At the DFT-r2SCAN level, the (103) surface of OsPdAl2 in P4/mmm shows a surface energy σ of 2.13 J m⁻².
According to DFT (LDA), the (111) face of diamond-cubic germanium has a surface energy σ of 1.34 J m⁻². Experiment gives the (111) surface of Ge (Fd-3m) a surface energy of 1.1 J/m² ((111) face).
At the r2SCAN+rVV10 level, the (201) face of Cs$_{3}$GeTe$_{3}$ in C2/c shows a surface energy σ of 0.34 J m⁻².
At the DFT-r2SCAN level, the (01-12) face of Hf$_{6}$Al$_{7}$ in R-3m shows a surface energy σ of 2.02 J m⁻².
According to DFT-r2SCAN, the (100) face of L21 Co$_{2}$MnAl has a surface energy σ of 2.27 J m⁻².
According to DFT-r2SCAN, the (101) face of BiGa$_{31}$O$_{48}$ in P1 has a surface energy σ of 1.10 J m⁻².
At the DFT-r2SCAN level, the (110) face of zinc-blende indium arsenide shows a surface energy σ of 0.57 J m⁻². Experimentally, it has a surface energy of 0.43 J/m² (single crystal, (110) face, indentation).
According to DFT-r2SCAN, the (114) surface of Ni3Pt4Al in I4/mmm has a surface energy σ of 1.75 J m⁻².
According to DFT-r2SCAN, the (10-10) face of CsMo$_{3}$S$_{3}$ in P6$_{3}$/m has a surface energy σ of 0.18 J m⁻².
At the r2SCAN+rVV10 level, the (211) face of diamond cubic silicon in Fd-3m shows a surface energy σ of 1.78 J m⁻². In experiments on Si (Fd-3m), the surface energy is 1.24 J/m².
At the DFT-r2SCAN level, the (101) face of Sr$_{2}$ZnS$_{3}$ in Pnma shows a surface energy σ of 0.62 J m⁻².
According to DFT-r2SCAN, the (10-11) face of CaRu$_{2}$O$_{6}$ in P-31m has a surface energy σ of 0.93 J m⁻².
At the DFT-PBEsol level, the (210) face of A15 Nb$_{3}$Sb shows a surface energy σ of 2.30 J m⁻².
At the DFT-r2SCAN level, the (110) surface of ZrSb2 in Pnnm shows a surface energy σ of 0.89 J m⁻².
At the DFT-r2SCAN level, the (010) surface of Hf3BN2 in Immm shows a surface energy σ of 1.67 J m⁻².
At the r2SCAN+U+rVV10 level, the (10-2) face of Zn$_{2}$V$_{4}$O$_{9}$ in C2/c shows a surface energy σ of 1.18 J m⁻².
According to DFT-r2SCAN, the (01-14) face of Cu$_{4}$ZnAl$_{5}$ in P-3m1 has a surface energy σ of 1.25 J m⁻².
According to r2SCAN+rVV10, the (110) face of ZnBeSi$_{2}$N$_{4}$ in I-4 has a surface energy σ of 2.67 J m⁻².
According to r2SCAN+rVV10, the (010) face of Nb$_{2}$Ni$_{5}$Te$_{6}$ in P-1 (without spin polarization) has a surface energy σ of 0.23 J m⁻².
According to DFT-r2SCAN, the (001) face of Fe$_{14}$AlGe in Cmmm has a surface energy σ of 2.06 J m⁻².
At the r2SCAN+U level, the (110) face of Gd$_{2}$MoO$_{6}$ in C2/c shows a surface energy σ of 0.90 J m⁻².
According to r2SCAN+rVV10, the (010) face of V$_{3}$Si$_{2}$O$_{8}$ in Cmce has a surface energy σ of 2.17 J m⁻².
At the DFT-r2SCAN level, the (010) face of ordered GeTe$_{0.75}$S$_{0.25}$ in Pmn2$_{1}$ shows a surface energy σ of 0.19 J m⁻².
According to DFT-r2SCAN, the (11-2) face of ordered Hf$_{0.75}$Zr$_{0.25}$O$_{2}$ in P-1 has a surface energy σ of 1.23 J m⁻².